Computed values

Compound	Case	Theory	Remark	Result
formation of SiH3* and H* from SiH4* on the Ni/Si-terminated NiSi(111) slab with CH2CHCH2 preadsorbed at a surface density of 1.7 nm⁻²	supercell area of 1.16 nm²	r²SCAN+rVV10//rev-vdW-DF2	the same calculation in rev-vdW-DF2 missed its lab check on clean surfaces' barriers; it binds differently on the clean surface; the clean surface's value is doubtful	transition-state energy relative to that on the clean surface, both referenced to the gas phase -0.18 eV
interstitial O near the interface of amorphous HfO2 on amorphous InGaZnO4	5.9 Å into the amorphous InGaZnO4 from interface 2, bonded to 1 In + 1 O + 1 Zn at charge 0, bonded to 1 Ga + 1 In + 1 Zn at charge -2	TASK	one site in one model; the glass itself may hold the carrier; its depth differs with its charge; the same calculation in HSE06 missed its lab check	0/-2 CTL referenced to the VBM of amorphous InGaZnO4 0.79 eV
amorphous Ta2O5 film with TiN(001) top and bottom electrodes	N atom (bonded to 6 Ti at 2.11 to 2.13 Å; 4.2 Å into the electrode from the electrode's outer plane) in a stack	PBEsol ΔSCF on r²SCAN geometries	atoms' shifts narrowly missed their lab check; one small model of the interface	N 1s BE (vs. EF, calibrated to one measured line) 397.37 eV; N 1s core-level shift (CLS) with respect to the mean line inside the electrode -0.02 eV; initial-state N 1s binding-energy shift with respect to the average line position in the electrode interior -0.02 eV; screening part of the N 1s XPS chemical shift, measured from the mean peak position inside the electrode 0.00 eV
CHOH adsorbed on the Ir(111) surface precovered with 2.9 × 10^14 CH2CHCH2/cm²	supercell area of 1.03 nm²	r²SCAN+rVV10//rev-vdW-DF2	the same calculation in rev-vdW-DF2 missed its lab check on clean surfaces	formation energy w.r.t. CH4(g) + H2O(g) + H2(g) 1.27 eV; adsorption energy penalty vs. the clean surface (positive = weaker binding) 0.31 eV